Al4SbPS3 in P-6m2 by PBE => energy of formation -0.33 eV per atom
Pb2 S1 Se1 in P-4m2, #115 by PBEsol (remark: doubtful: it includes the strain energy of another functional's geometry) => energy of formation -0.27 eV per atom
S1 Se1 W1 in P-3m1, #164 by SCAN (remark: doubtful: it includes the strain energy of another functional's geometry) => energy of formation -0.66 eV per atom
Ge1 Ni1 Pd1 in Amm2, #38 by PBEsol => energy of formation -0.44 eV per atom
C1 Hf1 N1 Nb1 in P3m1, #156 by PBEsol => energy of formation -0.85 eV per atom
zinc-blende mercury selenide in F-43m, #216 by PBEsol => energy of formation -0.20 eV per atom [experimental value: formation enthalpy = -59 kJ/mol, or -0.306 eV/atom (cubic)]
ilmenite-type magnesium metastannate by PBE (remark: doubtful: it includes the strain energy of another functional's geometry) => energy of formation -2.07 eV per atom
Ge1 Si1 Ti2 in Pmmm, #47 by PBE => energy of formation -0.48 eV per atom
GdV2Fe10 in Immm by PBE+U => energy of formation -0.06 eV per atom
N2 Nb1 Ta1 in Imm2, #44 by PBE => energy of formation -1.14 eV per atom
Co1 Ni1 in Pm-3m, #221 by LDA (remark: doubtful: it includes the strain energy of another functional's geometry) => energy of formation 0.18 eV per atom
As2 Ga1 Sb1 in Cm, #8 by LDA => energy of formation -0.05 eV per atom
Ni2 Ta1 in I4/mmm, #139 by PET-OMat-S (machine-learned potential) => energy of formation -0.33 eV per atom
Ga1 In5 P6 in Pm, #6 by PET-OMat-S+D3(BJ) (machine-learned potential) => energy of formation -0.21 eV per atom
zinc-blende SiGe in F-43m, #216 by LAK (remark: doubtful: it includes the strain energy of another functional's geometry) => energy of formation 0.05 eV per atom
Ca1 O6 Sn1 Zr2 in Pmm2, #25 by LDA (remark: doubtful: it includes the strain energy of another functional's geometry) => energy of formation -3.17 eV per atom
Na2NiAlF7 weberite by r²SCAN (remark: doubtful: it includes the strain energy of another functional's geometry) => energy of formation -3.14 eV per atom
Na2CuSbO4 in P-6m2 by SevenNet-0 (machine-learned potential) => energy of formation -1.11 eV per atom
Lu1 N8 O6 Si6 Y3 in Cm, #8 by PBE (remark: doubtful: it includes the strain energy of another functional's geometry) => energy of formation -2.00 eV per atom
GaAlPSb in R3m by PBEsol (remark: doubtful: it includes the strain energy of another functional's geometry) => energy of formation -0.25 eV per atom
Al2 Cu1 Rh1 in P2/m, #10 by PBEsol => energy of formation -0.46 eV per atom
C2 Cu1 Zn7 in P4/mmm, #123 by PBE (remark: doubtful: it includes the strain energy of another functional's geometry) => energy of formation 0.59 eV per atom
Mo1 Re1 S4 in P-6m2, #187 by PBE+D3(BJ) => energy of formation -0.68 eV per atom
Ba1 O6 Pb1 Zr2 in Pmm2, #25 by LDA (remark: doubtful: it includes the strain energy of another functional's geometry) => energy of formation -3.23 eV per atom